First-principles data

crystal & system & functional & remark & result \\
\hline
gaseous Ru(dmbd)(CO)3 & name: tricarbonyl(2,3-dimethylbutadiene)ruthenium & G0W0@ωB97X-D3(BJ)//ωB97X-D3(BJ) & not checked against measurements & ionisation energy of occupied level 13, counted from the highest, degenerate levels grouped 15.5 eV; ionisation energy of occupied level 14, counted from the highest, degenerate levels grouped 15.7 eV; ionisation energy of occupied level 15, counted from the highest, degenerate levels grouped 15.7 eV; ionisation energy of occupied level 16, counted from the highest, degenerate levels grouped 16.4 eV; ionisation energy of occupied level 17, counted from the highest, degenerate levels grouped 16.8 eV; ionisation energy of occupied level 18, counted from the highest, degenerate levels grouped 18.7 eV \\
gaseous GeH3Ph & name: phenylgermane & G0W0@ωB97X-D3(BJ)//ωB97X-D3(BJ) & - & ionisation energy of occupied level 13, counted from the highest, degenerate levels grouped 19.7 eV \\
gaseous NiCpF & name: (cyclopentadienyl)fluoronickel & G0W0@ωB97X-D3(BJ)//ωB97X-D3(BJ) & not checked against measurements & ionisation energy of occupied level 13, counted from the highest, degenerate levels grouped 14.0 eV; ionisation energy of occupied level 14, counted from the highest, degenerate levels grouped 14.6 eV; ionisation energy of occupied level 15, counted from the highest, degenerate levels grouped 14.6 eV; ionisation energy of occupied level 16, counted from the highest, degenerate levels grouped 14.7 eV; ionisation energy of occupied level 17, counted from the highest, degenerate levels grouped 14.9 eV; ionisation energy of occupied level 18, counted from the highest, degenerate levels grouped 18.4 eV \\
gaseous MoCl4(thf)2 & name: tetrachlorobis(tetrahydrofuran)molybdenum & G0W0@ωB97X-D3(BJ)//ωB97X-D3(BJ) & not checked against measurements & ionisation energy of occupied level 13, counted from the highest, degenerate levels grouped 11.8 eV; ionisation energy of occupied level 14, counted from the highest, degenerate levels grouped 11.9 eV; ionisation energy of occupied level 15, counted from the highest, degenerate levels grouped 12.0 eV; ionisation energy of occupied level 16, counted from the highest, degenerate levels grouped 12.5 eV; ionisation energy of occupied level 17, counted from the highest, degenerate levels grouped 12.7 eV; ionisation energy of occupied level 18, counted from the highest, degenerate levels grouped 12.7 eV \\